First-principles data

compound, system, method, remark, result
Si dangling bond (backed by two Si and one Ge) with added NH2 near the interface of HfO2/SiO2 on Si0.75Ge0.25(001) strained to Si, "0.5 Å into the Si0.75Ge0.25 from interface 1, the upper (001) face of Si0.75Ge0.25 against SiO2", r2SCAN, "one site in one model; the site was built around H, so may be tight; a lower structure may be missing; its depth differs with its charge; not checked against measurements", "passivation reaction energy (negative if exothermic) exchanging atoms with N2 molecules and H2 molecules (Fermi level at mid-gap of Si0.75Ge0.25) -2.39 eV; passivation reaction energy (negative if exothermic) from NH3, releasing 1/2 H2 (Fermi level at mid-gap of Si0.75Ge0.25) -1.40 eV"
O vacancy with added NH near the interface of SiO2 on the polar faces of 4H-SiC, "0.7 Å into the amorphous SiO2 from interface 2, the C face, (000-1), of 4H-SiC against SiO2", r2SCAN, one site in one model; not checked against measurements, "passivation reaction energy (negative if exothermic) exchanging atoms with N2 molecules and H2 molecules (Fermi level at mid-gap of 4H-SiC) -1.50 eV; passivation reaction energy (negative if exothermic) from NH3, releasing H2 (Fermi level at mid-gap of 4H-SiC) -0.51 eV"
As dangling bond (backed by two Ga and one Al) with added NH2 near the interface of Al2O3 on As-terminated GaAs(001), "1.0 Å into the GaAs from interface 2, the lower As-terminated (001) face of GaAs against Al2O3", HISS, "one site in one model; the site was built around H, so may be tight; a lower structure may be missing; the passivant also bonds to other atoms; not checked against measurements", "passivation reaction energy (negative if exothermic) exchanging atoms with N2 molecules and H2 molecules (Fermi level at mid-gap of GaAs) -1.13 eV; passivation reaction energy (negative if exothermic) from NH3, releasing 1/2 H2 (Fermi level at mid-gap of GaAs) 0.09 eV"